Simulation summary

formula  space group  case  functional  remark  calculated Eg [eV]
BaSrCuAsO  Pm  Pm order with 57% unlike pairs  DFT-HSE06  doubtful: a label or description may not fit the structure that was computed  1.26
Hf3PAs  Cmcm  -  DFT-PBEsol  -  0.00